Computed values

Task: estimate the ωB97X-D3(BJ) result for the transition state of the gas-phase reaction Al(CH3)3 + Si(OH)3(Si(OH)3) → Al(Si(OH)3)(CH3)2 + Si(OH)3(CH3) (singlet path, step 1 of 2; second reactant: a molecular model of an oxygen vacancy, which is an Si-Si bond; surface modeled: silica) (remark: another of the model's groups binds in the highest saddle, which may lie too low).
Answer: r(Si–C) for the bond made in the reaction 2.44 angstrom and Mayer bond order of the new Si–C bond made by the reaction 0.37

Task: estimate the harmonic transition-state theory on RPBE//rev-vdW-DF2 result for the reaction CH2CC* + O* → CHCC* + OH* on Mo(321).
Answer: base-10 logarithm of the per-site forward rate constant in s⁻¹ at 200 °C and unit coverages -1.9, base-10 logarithm of the per-site forward rate constant in s⁻¹ at 300 °C and unit coverages 0.7, base-10 logarithm of the per-site forward rate constant in s⁻¹ at 400 °C and unit coverages 2.5 and log10 of the site-normalized backward rate constant in s⁻¹ at unit coverages, 300 °C 1.9

Q: What does r²SCAN+rVV10 give for fluorinated wurtzite ZnO(0001), with 5.6 bridging F per nm², after replacing 5.5 O per nm² by 2 F each (1.08 nm² cell) (remark: the polar slab has an unscreened field)?
A: The ΔV_vac relative to the unmodified surface, referenced to the bulk-like potential in the slab interior is 0.98 eV.

Q: What does rev-vdW-DF2 give for H adatom on Si-terminated tetragonal MoSi₂(112)?
A: The nearest surface Si distance from adsorbate H is 1.51 angstrom.

Q: What does DFT (r2SCAN) give for interstitial C at the coincidence interface of C54 TiSi2(001) with bcc Ta(110) (one solute atom per 1.18 nm², matched at 6:15 surface cells, rotated by 10.7°, Ta strained by 1.6% and 0.2%, with a the shortest axis and c the longest) (remark: not checked against measurements; an idealized interface, with no sites tried inside the Ta; the conductor would break within itself first)?
A: The free-surface segregation energy from an interstitial site in bulk TiSi2 (negative if bound) (solute on the Ta fracture surface) is -3.51 eV.

Q: What does DFT (r2SCAN) give for Rh on Zr's site in amorphous Cu50Zr50 (mean over sites) (remark: not checked against measurements; a learned potential made the glass; only 1 site gave a value)?
A: The substitution energy with bulk Rh and bulk Zr as reference states is -0.55 eV.

Q: What does transition-state theory on rev-vdW-DF2//r²SCAN+rVV10 (no better than guessing on published processes) give for the initial uptake of bis(tert-butylimido)bis(dimethylamido)molybdenum after the inhibitor bis(dimethylamino)dimethylsilane (100 Pa; a full layer wherever it stays) on bare Mo(110) versus amorphous Si3N4 with 4.3 NH2 and 4.3 NH per nm² (precursor at 10 Pa) (remark: this method missed its lab check on sticking probabilities; first steps on ideal surfaces, not a film's selectivity; one patch of a glass that a learned potential made; the slab has a lower form; this approach missed its lab check on selectivity; uptake on Mo(110) is rough)?
A: The log10(R_Mo(110)/R_Si₃N₄) for uptake at 150 °C is -37.1, the log10(R_Mo(110)/R_Si₃N₄) for uptake at 250 °C is -30.3 and the log10(R_Mo(110)/R_Si₃N₄) for uptake at 350 °C is -25.6.

Task: estimate the LAK on r²SCAN geometries result for an O atom (bonded to 3 In and 1 Zn; 3.76 Å from the defect) at interstitial H (charge -1; as a hydroxyl; nearest metals In at 2.4 Å, Zn at 2.5 Å, In at 2.6 Å, Zn at 2.6 Å and Ga at 3.5 Å) in amorphous In-Ga-Zn oxide (In:Ga:Zn = 1:1:4) (remark: such values missed their lab check; a learned potential made the glass; it may ionize in a larger cell; metals trap two of the electrons, and in HSE06 such forms are almost never as stable as charge +1).
Answer: ¹⁷O C_Q -2.43 MHz

Task: estimate the r²SCAN+rVV10 result for a substrate-free Hf₀.₅Zr₀.₅O₂ film 2 cation layers thick, cut parallel to the (111) plane of the monoclinic P21/c crystal (alternately stacked hafnium and zirconium planes, uncoated) (remark: not checked against measurements; the k-mesh can miss a band edge).
Answer: χ (bulk CBM, two-surface average) 3.00 eV

Q: What does r²SCAN+rVV10 give for one H2 molecule in a-Al₂O₃ (one cell's bottleneck, TS, ring atoms: 6 Al + 6 O, center to nearest atom of undisturbed glass: 1.62 Å, shortest contact: H–Al 1.91 Å) (remark: a learned potential made the glass)?
A: The highest harmonic normal-mode frequency of the gas species with the glass network fixed is 4380 cm-1, the 2nd highest harmonic eigenfrequency of the guest with the glass immobilised is 1350 cm-1, the 3rd highest harmonic vibrational wavenumber of the guest in the rigid glass is 920 cm-1, the 4th highest harmonic frequency of the guest (host atoms fixed) is 830 cm-1 and the 5th highest harmonic frequency of the guest (host atoms fixed) is 670 cm-1.

Task: estimate the CCSD(T)//ωB97X-D3(BJ) result for electron-induced dipolar dissociation (DD) of an isolated TeCl molecule into Te⁺ and Cl⁻ (remark: not checked against measurements).
Answer: 0 K thermochemical threshold energy 7.89 eV

Q: What does optB88-vdW//rev-vdW-DF2 give for CCHCHCHCC adsorbed on Si-terminated TiSi(210) (axes b < c < a) (remark: the same calculation in rev-vdW-DF2 missed its lab check)?
A: The ΔE_form (ref. CH₄(g) and H₂(g)) is 7.33 eV.

Q: What does DD-r²SCAN give for interstitial W in wurtzite GaN in P63mc (net spin 2 μB at charge +2 and 1 μB at charge +1, in a metastable form at charge +1) (remark: such values missed their lab check)?
A: The emission FWHM at 0 K for hole capture in charge state +1 is 0.38 eV.

Task: estimate the LAK ΔSCF on r²SCAN geometries result for a Ga atom (neighbours O at 1.88, 1.90, 1.93 and 2.03 Å; H at 1.66 Å; nearest metal Zn at 2.89 Å; 1.66 Å from the defect) at an O vacancy holding two H (charge 0; as two H on metals; the missing O was bonded to 3 In and 1 Ga; nearest metals Ga at 1.8 Å, In at 2.3 Å, In at 2.7 Å, In at 2.7 Å and In at 3.4 Å) in amorphous In-Ga-Zn oxide (In:Ga:Zn = 3:1:1) (remark: not checked against measurements; a learned potential made the glass).
Answer: Ga 2p core-level binding energy shift relative to the Ga average in the defect-free film -0.15 eV

Q: What does r²SCAN-D4//ωB97X-D3(BJ) give for the gas-phase dissociative ionization e⁻ + TaF(OH) → TaF⁺ + OH + 2 e⁻ (remark: not checked against measurements; a ground state's spin is unsure)?
A: The 0 K thermochemical threshold energy is 13.14 eV.

Task: estimate the HSE06-D3(BJ)//r²SCAN+rVV10 result for the etch step (*O)3Si(CH3) + HF(g) + HF(g) → (*O)2SiF(CH3) + *OH + HF(g) (HF breaking the Si-O back bond, with a second HF as the proton's relay) on a-SiO₂ with a surface Si-CH₃ concentration of 4.1 × 10¹⁴ cm⁻² (initial d(Si-O) = 1.62, 1.64, 1.67 Å and d(Si-C) = 1.85 Å at the reacting Si, 1.62 Å bond broken, cell area 1.45 nm²) (remark: not checked against measurements; one patch of a glass that a learned potential made; one site of one small amorphous model).
Answer: co-adsorption energy of the two reactant molecules (negative if bound) -0.84 eV and overall reaction energy at the best site identified (reactants and products both separated) -2.06 eV